At the HSEsol level, As substituting for Al in Co2AlSi2 (space group P-3m1) (1 in 6) shows a mean density of states in a window of roughly ±0.4 eV centred on E_F of 0.176 states/eV per atom.
At the vdW-DF3-opt2 level, the (001) surface plane of orthorhombic scandium bismuth telluride Sc₃BiTe₂ (space group Immm) (6.2 Å slab) shows a surface energy γ of 0.89 J/m2.